DFT results

0.25 ML O(hcp)/Ru(0001)-(2×2), surface Ru atom (bonded to H, O and 9 Ru, and to C of the adsorbate; 1.0 Å below the adsorbate-free surface's top heavy atom) beside the adsorbed product of the step RuCp2 → C10H9Ru* + H* (RuCp2 dissociates at a C-H bond of a ring), θ = 0.99 nm⁻²; r2SCAN on r2SCAN+rVV10 geometries (remark: the product may have lower forms); ground-state partial charge on Ru from Bader analysis: 0.39 e; Ru Bader charge (core-hole state, incl. hole charge): 0.05 e